Compound & Symmetry & Case & Theory & Remark & Formation energy [eV] \\
\hline
Hf4MoC5 & R-3m & neutral native C interstitial, 30-atom supercell, referenced to the pure elements & DFT (r2SCAN) & - & 4.4 \\
Cs2SnSb2 & C2/c & neutral Sb monovacancy, 30-atom supercell, referenced to the pure elements & PET-OMat-S (machine-learned potential) & - & 0.7 \\
Ti5Co2 & C2/c & neutral Co-on-Ti antisite (13-fold site), Co-rich limit, 28-atom supercell & DFT (LDA) & doubtful: it includes the strain energy of another functional's geometry & 0.5 \\
La2PoH4 & R-3m & neutral Po monovacancy, 49-atom supercell, referenced to the pure elements & N12 & doubtful: it includes the strain energy of another functional's geometry & 2.9 \\
YRhGa & Pnma & neutral Rh monovacancy, 24-atom supercell, referenced to the pure elements & PET-MAD-S 1.6 (machine-learned potential) & - & 2.1 \\
Ga5N2As3 & C2 & neutral O in an interstitial position, 30-atom supercell, referenced to the pure elements & hybrid DFT (HSE06) & doubtful: it includes the strain energy of another functional's geometry & -0.9 \\
Sr3Pd4Sb4 & Immm & neutral Sr vacancy (12-fold site), 33-atom cell, from the pure elements & DFT (PBEsol) & - & 3.7 \\
CaRu6P4 & P-6m2 & neutral P monovacancy (9-fold site), 33-atom supercell, referenced to the pure elements & DFT (r2SCAN) & - & 5.4 \\
TiTaNi2Si2 & Amm2 & neutral Si monovacancy (14-fold site), 24-atom supercell, referenced to the pure elements & MS-B86bl & doubtful: it includes the strain energy of another functional's geometry & 2.1 \\
Pb2CdSe2Te & Immm & neutral Te monovacancy, 30-atom supercell, referenced to the pure elements & DFT (PBEsol) & - & 1.8 \\
Ni2B & Fm-3m & neutral Ni monovacancy, B-rich limit, 24-atom supercell & MS-PBEl & - & 1.6 \\
Pd7Cu3 & C2/m & neutral Pd monovacancy (site 2 of 4), Pd-rich limit, 30-atom supercell & BEEF-vdW & doubtful: it includes the strain energy of another functional's geometry & 0.9 \\
In6NP4As & R3 & neutral In monovacancy (site 4 of 4), 24-atom supercell, referenced to the pure elements & N12 & doubtful: it includes the strain energy of another functional's geometry & 4.5 \\
ordered In0.5Ga0.375Al0.125Se & P-42m & neutral In monovacancy, 32-atom supercell, referenced to the pure elements & hybrid DFT (HSE06) & doubtful: it includes the strain energy of another functional's geometry & 1.1 \\
Ca2Rh3As & R-3m & neutral Ca vacancy, 24-atom cell, from the pure elements & DFT (r2SCAN) & - & 2.2 \\
ordered In0.375Ga0.125Al0.5N & Pm & neutral N monovacancy (site 1 of 8), 32-atom supercell, referenced to the pure elements & DFT (PBEsol) & - & 4.3 \\
K2ZnO2 & Ibam & neutral Li in an interstitial position, 30-atom supercell, referenced to the pure elements & DFT (LDA) & doubtful: it includes the strain energy of another functional's geometry & 0.9 \\
Tl2PbHfSe4 & C2/c & neutral Tl-on-Pb antisite, 32-atom supercell, referenced to the pure elements & DFT (r2SCAN) & - & 1.0 \\
ordered In0.125Al0.875P0.125As0.875 & Cm & neutral P-on-As antisite (site 2 of 5), 32-atom supercell, referenced to the pure elements & DFT (PBEsol) & - & -0.2 \\
Ti4CrCN4 & R3m & neutral C monovacancy, 40-atom supercell, referenced to the pure elements & PET-OMat-S (machine-learned potential) & - & 1.0 \\
Ga6N3P2As & Pm & neutral N monovacancy (site 1 of 3), 24-atom supercell, referenced to the pure elements & DFT (LDA) & doubtful: it includes the strain energy of another functional's geometry & 2.6 \\
CaBi & P4/mmm & neutral native Bi interstitial, Bi-rich limit, 32-atom supercell & DFT (PBEsol) & doubtful & 1.6 \\
Zr2TaSnSe8 & - & neutral Sn-on-Se antisite (site 7 of 8) in a sheet, 36-atom supercell, referenced to the pure elements & DFT (r2SCAN) & - & 1.2 \\
CeCr4Mn3O12 & Im-3 & neutral Cr-on-Mn antisite, 40-atom supercell, referenced to the pure elements & DFT (r2SCAN) & not the ground state; doubtful: it includes the strain energy of another functional's geometry & 0.2 \\
MgZr3 & Pmmn & neutral Mg-on-Zr antisite (site 2 of 2), 32-atom cell, Mg-rich & PET-MAD-S 1.6 (machine-learned potential) & - & 0.2 \\
VTiCN & R3m & neutral C monovacancy (next to 6 V), 32-atom supercell, referenced to the pure elements & PET-OMat-S (machine-learned potential) & - & -0.4 \\
Ge4SiC & I-4m2 & neutral Si interstitial, 30-atom cell, from the pure elements & TPSS & doubtful: it includes the strain energy of another functional's geometry & -0.2 \\
Co13Ni3 & Amm2 & neutral Co vacancy (site 4 of 7), 32-atom cell, Ni-rich & r²SCAN+rVV10 & doubtful: it includes the strain energy of another functional's geometry & 1.9 \\
W5MoN6 & P3m1 & neutral N vacancy (site 2 of 6), 48-atom cell, from the pure elements & DFT (r2SCAN) & - & 1.7 \\
GaAlS2Se & Cm & neutral Ga-on-Al antisite, 30-atom supercell, referenced to the pure elements & DFT (PBEsol) & - & 0.8 \\
HfIrAl5 & P4/mmm & neutral Hf-on-Ir antisite, 56-atom supercell, referenced to the pure elements & hybrid DFT (HSE06) & doubtful: it includes the strain energy of another functional's geometry & 5.6 \\
Ta2CN & Cmc2_1 & neutral Ta monovacancy, 32-atom supercell, referenced to the pure elements & DFT (PBEsol) & - & 4.5 \\